Calculations on the (Sc_Hf + C_O) complex in monoclinic HfO₂ [P2₁/c] (charge +1, spin 1, on the O site with 3 Hf at a mean 2.08 Å, about C1 symmetry, nucleus: Sc with 6 O at 2.06 to 2.19 Å and 1 C at 2.31 Å, part of the defect, 2.31 Å from the atom with the most spin) with r²SCAN on HSE06 geometries (remark: the ground state is unsure) yield a local spin population from Voronoi analysis of 0.102 electrons.
Calculations on the (S_Si + Ge_Si) complex in Si-I (charge +1, spin 1/2, about C3v symmetry, nucleus: Si with 4 Si at 2.35 to 2.36 Å, 5.76 Å from the atom with the most spin, mean of 3 alike) with HSE06 yield a local spin population from Voronoi analysis of 0.017 electrons, a s-orbital spin population in the atom's PAW sphere of 0.003 electrons and an atomic p spin population ρ_p (PAW sphere) of 0.005 electrons.
Calculations on Cr on Sn's site in rutile SnO2 [P42/mnm] (charge +2, spin 1, about C2v symmetry, nucleus: Sn with 6 O at 2.05 to 2.16 Å, 3.73 Å from the atom with the most spin, mean of 4 alike) with r²SCAN on HSE06 geometries yield a local spin population from Voronoi analysis of 0.002 electrons.
Calculations on the (Fᵢ + Sc_Si) complex in 4H-SiC (4H polytype, charge -1, spin 1/2, on the quasi-cubic site of Si, about C1 symmetry, nucleus: Sc with 1 F at 2.11 Å and 4 C at 2.11 to 2.26 Å, part of the defect, 2.26 Å from the atom with the most spin) with r²SCAN on HSE06 geometries (remark: this charge is never the stable one) yield a local spin population from Voronoi analysis of 0.097 electrons.